[HSE06] Si, vacancy-assisted diffusion of substitutional Ge on Si sites, path: the lowest for long-range travel, charge 0 (remark: a rival form or path lies close; the same calculation in r2SCAN missed its lab check): lowest principal value of the elastic dipole difference, saddle point minus orientation-averaged ground state (positive = expansive) = -13.7 eV, intermediate principal value of the saddle-point elastic dipole tensor relative to the orientation-averaged ground state (positive = expansive) = 3.9 eV, ΔP_max, largest principal elastic dipole of the transition state after subtracting the orientation-averaged ground-state dipole (positive for dilatation of the crystal) = 4.3 eV
[PBE0-D3(BJ)] gaseous [Ga(NMe2)3]2: d_min(Ga-N), central atom to ligand = 1.848 Å, maximum Ga-N distance between the central atom and its ligands = 2.026 Å, central Ga atomic charge from intrinsic atomic orbitals = 0.91 e, q_Bader(Ga), central atom = 1.72 e, separation of the two central atoms = 2.889 Å